DFT results

At the r2SCAN level, a free-standing 0.84 nm thick (10-10) film of MoP (P-6m2) (6 atomic layers, unlike faces with the top one P-terminated, with 9.7 Cl atoms/nm² adsorbed in an ordered layer on the top face, 300 K, current along [1-210]) (remark: not checked against measurements; the adsorbed atoms are so close that they probably repel and overlap) shows a Sharvin conductance per unit width of 7.17 G₀/nm, a conductance per unit cross-section in the ballistic limit of 0.661 ×10¹⁵ S/m², a per-area ballistic conductance ratio (G/A)/(G/A)_bulk of 1.10, a σ/σ_bulk (same constant τ) of 0.666 and a ballistic conductance ratio G/G_clean (same crystallographic direction) of 0.932. According to r²SCAN molecular dynamics, the recoil ejection of N from the surface of clean (100) surface of NbN (PKA: outermost N with 5 N–Nb bonds to the surface, E_PKA = 7.93 eV, direction: outward normal, cell: 0.78 nm², temperature: 0 K, one trajectory) has a restoring force on N at 5.23 fs of 2.68 eV/Å, a restoring force on N at 10.97 fs of 4.43 eV/Å, a restoring force on N at 16.76 fs of 4.73 eV/Å, a restoring force on N at 26.43 fs of 2.27 eV/Å, a restoring force on N at 40.92 fs of 0.72 eV/Å and a restoring force on N at 57.76 fs of 0.29 eV/Å. At the DD-r²SCAN level, Si-site Cr (Cr_Si) in β-Si3N4 (lowest-energy structure taken separately for each charge) (remark: the supercell may bias an open shell's anisotropy; not checked against measurements) shows a dE_f/dε_∥ ((001) biaxial strain, tension positive, charge state -2, EF = E_VBM) of -266 meV/%, a rate of change of the formation energy with uniaxial-stress tensile strain along [100], q = -2, Fermi energy at the valence band edge, lowest value over orientations of -108 meV/% and a maximum strain derivative of the defect formation energy over orientations, uniaxial tension along [100], charge state -2, Fermi level at the VBM of -13 meV/%. At the PBE0-D3(BJ)//ωB97X-D3(BJ) level, the gas-phase dissociative ionization e⁻ + InH2(NHMe) → InH2⁺ + NHMe + 2 e⁻ (remark: not checked against measurements) shows a thermochemical threshold at 0 K of 9.53 eV.